Calculations on RhTaO<sub>4</sub> in #74 with HSE06 hybrid DFT yield a calculated E<sub>gap</sub> of 2.19 eV.